Relaxed structures from a DFT study of S substituting for Ni at the coincidence interface of Si-terminated NiSi2(111) with Si-terminated 3C-SiC(111)

They can include metastable forms and reference structures, such as a clean host or a free molecule. Learned potentials proposed many of the starting structures, and made any amorphous part.

A slab (C52Ni35SSi124, net moment 12.8 μB), relaxed in r2SCAN with the first 53 atoms held:
212
Lattice="11.424 0 0 -5.712 9.8935 0 0 0 33.66" pbc="T T F"
Si -5.708 9.89 13.763
Si 3.042 0.821 14.028
Si 6.178 1.5 14.024
Si 9.194 2.215 14.028
Si 0.776 2.957 14.002
Si 3.931 3.791 14.024
Si 7.038 4.592 14.024
Si 4.911 6.846 14.028
Si -3.531 7.741 14.002
Si 2.766 9.078 14.002
Si -1.379 5.365 14.056
Si 1.758 6.009 14.056
Si -0.368 8.403 14.056
C 9.785 0.465 14.499
C 1.231 1.185 14.499
C 6.131 8.232 14.499
C -1.005 3.548 14.603
C 2.133 4.172 14.607
C -3.157 5.958 14.607
C 0.004 6.592 14.64
C 3.144 7.24 14.603
C -2.128 8.987 14.603
C 1.035 9.646 14.607
C 4.431 2.074 14.676
C 7.415 2.792 14.676
C 5.301 5.017 14.676
Si 5.716 3.294 16.214
Si -5.708 9.89 16.165
Si -1.512 3.404 16.433
Si 1.989 3.573 16.428
Si -3.604 6.382 16.428
Si 3.522 6.873 16.433
Si -1.999 9.499 16.433
Si 1.626 9.821 16.428
Si 0.004 6.592 16.542
Ni 3.898 2.085 16.847
Ni 7.672 2.324 16.847
Ni 5.577 5.473 16.847
Ni 0.246 2.234 17.307
Ni -3.891 8.561 17.307
Ni 3.656 8.981 17.307
Ni -1.802 5.4 17.468
Ni 1.938 5.625 17.468
Ni -0.126 8.751 17.468
Si 2.005 0.93 17.752
Si 5.745 1.109 17.826
Si 9.618 1.262 17.752
Si 3.809 4.361 17.826
Si 7.593 4.412 17.826
Si 5.524 7.69 17.752
Si 0.129 4.414 18.026
Si -1.945 7.572 18.026
Si 1.827 7.79 18.026
Si 3.086 0.76 6.504
Si 6.155 1.518 6.52
Si 9.225 2.283 6.504
Si 0.881 3.048 6.499
Si 3.958 3.802 6.52
Si 7.034 4.562 6.52
Si -1.316 5.331 6.5
Si 1.756 6.079 6.5
Si 4.836 6.839 6.504
Si -3.505 7.604 6.499
Si -0.428 8.366 6.501
Si 2.635 9.124 6.499
Si -5.708 9.89 6.496
C 9.666 0.501 7.077
C 1.322 1.27 7.077
C 4.398 2.026 7.109
C 7.472 2.787 7.109
C -0.879 3.556 7.082
C 2.197 4.31 7.102
C 5.277 5.069 7.109
C -3.07 5.833 7.102
C 0.004 6.592 7.097
C 3.075 7.346 7.082
C 6.159 8.112 7.077
C -2.185 8.875 7.082
C 0.883 9.633 7.102
Si 9.665 0.497 8.979
Si 1.319 1.273 8.979
Si 4.396 2.027 9.013
Si 7.473 2.784 9.013
Si -0.883 3.557 8.986
Si 2.193 4.313 9.006
Si 5.279 5.071 9.013
Si -3.065 5.835 9.006
Si 0.004 6.592 9.003
Si 3.075 7.342 8.986
Si 6.164 8.112 8.979
Si -2.182 8.877 8.985
Si 0.883 9.628 9.006
C 4.84 0.249 9.614
C 7.911 1 9.609
C -0.451 1.783 9.562
C 2.631 2.541 9.609
C 5.716 3.294 9.624
C 8.791 4.059 9.614
C 0.433 4.819 9.614
C 3.516 5.575 9.614
C 6.606 6.342 9.609
C -1.746 7.107 9.614
C 1.324 7.85 9.614
C 4.396 8.602 9.562
C -3.933 9.391 9.562
Si -0.465 1.776 11.446
Si 4.409 8.594 11.447
Si -3.933 9.406 11.446
Si 4.838 0.254 11.517
Si 7.914 0.986 11.508
Si 2.618 2.544 11.508
Si 5.716 3.294 11.522
Si 8.787 4.054 11.517
Si 0.421 4.815 11.52
Si 3.522 5.574 11.517
Si 6.615 6.352 11.508
Si -1.743 7.12 11.52
Si 1.334 7.841 11.519
C -5.708 9.89 11.931
C 3.083 0.79 12.11
C 6.154 1.512 12.128
C 9.202 2.266 12.11
C 0.831 3.031 12.099
C 3.953 3.806 12.128
C 7.04 4.565 12.128
C -1.336 5.341 12.144
C 1.758 6.057 12.144
C 4.864 6.827 12.11
C -3.494 7.656 12.098
C -0.41 8.378 12.144
C 2.674 9.089 12.099
Si 3.835 2.166 19.266
Si 7.636 2.229 19.265
Si 5.687 5.485 19.265
Si 0.053 2.203 19.524
Si -3.816 8.739 19.525
Si 3.782 8.824 19.527
Si -1.869 5.466 19.669
Si 1.914 5.524 19.663
Si -0.032 8.775 19.664
Ni 1.983 1.073 20.192
Ni 5.745 1.156 20.184
Ni 9.502 1.174 20.186
Ni 3.851 4.336 20.184
Ni 7.554 4.386 20.2
Ni 5.665 7.629 20.187
Ni 0.039 4.367 20.411
Ni -1.935 7.674 20.411
Ni 1.908 7.727 20.391
Si 5.711 9.886 20.912
Si 3.845 0.016 21.035
Si 7.631 0.055 21.021
Si 1.961 3.252 21.032
Si 5.712 3.292 21.049
Si 9.495 3.313 21.046
Si 3.808 6.558 21.025
Si 7.563 6.569 21.043
Si 0.005 6.591 21.119
Si 1.941 1.094 22.538
Si 5.737 1.133 22.541
Si 9.509 1.121 22.537
Si 3.846 4.372 22.541
Si 5.704 7.661 22.538
Si 7.588 4.385 22.568
Si 0.019 4.383 22.693
Si -1.908 7.691 22.692
Si 1.919 7.705 22.669
Ni 5.707 9.883 23.223
Ni 7.631 0.024 23.34
Ni 3.819 6.574 23.337
Ni 3.844 0.032 23.359
Ni 1.957 3.276 23.363
Ni 5.711 3.291 23.404
Ni 9.501 3.3 23.381
Ni 0.015 6.597 23.434
Ni 7.592 6.578 23.386
Si 0.013 2.178 24.105
Si -3.811 8.811 24.105
Si 3.821 8.793 24.095
Si 7.614 2.195 24.185
Si -1.913 5.497 24.174
Si 1.928 5.48 24.168
Si 5.7 5.489 24.186
Si 0.022 8.815 24.166
Si 3.826 2.196 24.269
Si 7.629 0.008 25.719
Si 3.826 0.068 25.689
Si 1.978 3.267 25.692
Si 5.668 3.266 25.718
Si 3.819 6.592 25.72
Si 5.713 9.887 25.65
Si 9.509 3.301 25.759
Si 0.006 6.595 25.794
Si 7.612 6.577 25.761
Ni 0.043 2.187 26.385
Ni -3.789 8.831 26.387
Ni 3.823 8.795 26.363
Ni 7.581 2.192 26.479
Ni -1.904 5.494 26.453
Ni 1.941 5.46 26.454
Ni 5.688 5.459 26.479
Ni -0.004 8.839 26.451
Si 9.538 1.087 27.128
Si 2.072 1.189 27.081
Si 5.548 1.195 27.126
Si 3.812 4.191 27.125
Si 0.005 4.381 27.15
Si 1.93 7.702 27.144
Si 5.715 7.705 27.13
Si 7.621 4.396 27.195
Si -1.908 7.702 27.152
S 3.8 2.185 28.363
